crystal  system  method  remark  result
gas-phase reaction RuCp2 + Si(CH3)(OSiH3)3 → Ru(CH3)Cp + Si(OSiH3)3(cyclo[CHCHCHCHCH])  second reactant: a molecular model of a methyl; surface modeled: a low-k organosilicate  PW6B95-D3(BJ)//ωB97X-D3(BJ)  not checked against measurements; the saddle lies below the separated products; another of the model's groups binds in the highest saddle, which may lie too low; part of the path wasn't followed, so the barrier may be higher  activation enthalpy at 298 K (from separated reactants, singlet path) 326.3 kJ/mol
homogeneous gas-phase protolytic reaction between SiH2Cl2 and H2O2 producing SiHCl2OOH and H2  -  r2SCAN-D4//ωB97X-D3(BJ)  the same calculation in ωB97M-V missed its lab check on activation energies  activation enthalpy at 298 K (from separated reactants, singlet path) 105.5 kJ/mol
the gas-phase reaction WOCl4 + HF → WOFCl3 + HCl  -  CCSD(T)//PBE0-D3(BJ)  not checked against measurements; the barrier from the reactants' complex may be much higher  activation enthalpy at 298 K (one step, from separated reactants) 26.3 kJ/mol
gas-phase reaction SnH3(OH) → SnH2 + H2O  -  ωB97M(2)//PBE0-D3(BJ)  not checked against measurements  activation enthalpy at 298 K (one step) 208.6 kJ/mol